DFT results

FeNbV2O8 (space group P2/m), double counting: following, kelvin: 600 | PBEsol+DMFT at 600 K, paramagnetic | gap of the paramagnet by DMFT: 0.3 eV | paramagnet's largest lasting local moment along one axis by DMFT: 4.6 μB | largest instantaneous local moment along one axis by DMFT: 4.66 μB
MnRuBr6 (space group R3, No. 146), double counting: following, kelvin: 600 | PBEsol+DMFT at 600 K, paramagnetic | gap of the paramagnet by DMFT: 0.3 eV | paramagnet's largest lasting local moment along one axis by DMFT: 4.8 μB | largest instantaneous local moment along one axis by DMFT: 4.80 μB
LaMn2TaO6 (space group P4_2/n, No. 86), double counting: following, kelvin: 600 | PBEsol+DMFT at 600 K, paramagnetic | gap of the paramagnet by DMFT: 3.1 eV | paramagnet's largest lasting local moment along one axis by DMFT: 4.8 μB | largest instantaneous local moment along one axis by DMFT: 4.85 μB
La2NiRhO6 (space group P2_1/c, No. 14), double counting: following, kelvin: 600 | PBEsol+DMFT at 600 K, paramagnetic | gap of the paramagnet by DMFT: 0.4 eV | paramagnet's largest lasting local moment along one axis by DMFT: 1.8 μB | largest instantaneous local moment along one axis by DMFT: 1.86 μB
NiMnO2 (space group R-3m, No. 166), double counting: following, kelvin: 600 | PBEsol+DMFT at 600 K, paramagnetic | gap of the paramagnet by DMFT: 3.5 eV | paramagnet's largest lasting local moment along one axis by DMFT: 4.8 μB | largest instantaneous local moment along one axis by DMFT: 4.84 μB
CrSeCl (space group P3m1), double counting: following, kelvin: 600 | PBEsol+DMFT at 600 K, paramagnetic | gap of the paramagnet by DMFT: 1.4 eV | paramagnet's largest lasting local moment along one axis by DMFT: 3.2 μB | largest instantaneous local moment along one axis by DMFT: 3.44 μB
CrNbVO6 (space group Cmmm), double counting: following, kelvin: 600 | PBEsol+DMFT at 600 K, paramagnetic | gap of the paramagnet by DMFT: 0.5 eV | paramagnet's largest lasting local moment along one axis by DMFT: 2.9 μB | largest instantaneous local moment along one axis by DMFT: 3.07 μB
Ba2CoRuO6 (space group I4/mmm), double counting: following, kelvin: 600 | PBEsol+DMFT at 600 K, paramagnetic | gap of the paramagnet by DMFT: 0.6 eV | paramagnet's largest lasting local moment along one axis by DMFT: 3.8 μB | largest instantaneous local moment along one axis by DMFT: 3.79 μB
MnGe(BO3)2 (space group R-3, No. 148), double counting: following, kelvin: 600 | PBEsol+DMFT at 600 K, paramagnetic | gap of the paramagnet by DMFT: 4.5 eV | paramagnet's largest lasting local moment along one axis by DMFT: 4.9 μB | largest instantaneous local moment along one axis by DMFT: 4.89 μB
MnNbI6 (space group P-31m, No. 162), double counting: following, kelvin: 600 | PBEsol+DMFT at 600 K, paramagnetic | gap of the paramagnet by DMFT: 0.0 eV | paramagnet's largest lasting local moment along one axis by DMFT: 4.8 μB | largest instantaneous local moment along one axis by DMFT: 4.78 μB
BeMnCl4 (space group I-4, No. 82), double counting: following, kelvin: 600 | PBEsol+DMFT at 600 K, paramagnetic | gap of the paramagnet by DMFT: 5.9 eV | paramagnet's largest lasting local moment along one axis by DMFT: 4.9 μB | largest instantaneous local moment along one axis by DMFT: 4.87 μB
CrRuCl6 (space group P-31m, No. 162), double counting: following, kelvin: 600 | PBEsol+DMFT at 600 K, paramagnetic | gap of the paramagnet by DMFT: 0.5 eV | paramagnet's largest lasting local moment along one axis by DMFT: 3.0 μB | largest instantaneous local moment along one axis by DMFT: 3.20 μB
Ca3ZnCoO6 (space group R-3c, No. 167), double counting: following, kelvin: 600 | PBEsol+DMFT at 600 K, paramagnetic | gap of the paramagnet by DMFT: 0.6 eV | paramagnet's largest lasting local moment along one axis by DMFT: 1.0 μB | largest instantaneous local moment along one axis by DMFT: 1.54 μB
Na3FeO4 (space group P2/c, No. 13), double counting: following, kelvin: 600 | PBEsol+DMFT at 600 K, paramagnetic | gap of the paramagnet by DMFT: 1.5 eV | paramagnet's largest lasting local moment along one axis by DMFT: 2.9 μB | largest instantaneous local moment along one axis by DMFT: 3.20 μB
FeTaV2O8 (space group Immm), double counting: following, kelvin: 600 | PBEsol+DMFT at 600 K, paramagnetic | gap of the paramagnet by DMFT: 0.0 eV | paramagnet's largest lasting local moment along one axis by DMFT: 4.6 μB | largest instantaneous local moment along one axis by DMFT: 4.69 μB
CsMoP2Se7 (space group C2, No. 5), double counting: following, kelvin: 600 | PBEsol+DMFT at 600 K, paramagnetic | gap of the paramagnet by DMFT: 0.9 eV | paramagnet's largest lasting local moment along one axis by DMFT: 2.7 μB | largest instantaneous local moment along one axis by DMFT: 2.99 μB